| compound | case | theory | remark | ⁶⁹Ga quadrupole coupling constant [MHz] | net spin within the atom's Voronoi cell [electrons] |
|---|---|---|---|---|---|
| gallium nitride (GaN) | nearest-neighbor V_Ga–O_N pair, charge 0, spin 1, about Cs symmetry, nucleus: Ga with 4 N at 1.92 to 1.95 Å, 1.92 Å from the atom with the most spin, mean of 2 alike, the lower in isotropic coupling's size of 2 such | r2SCAN on HSE06 geometries | the ground state is unsure | 10.3 | -0.006 |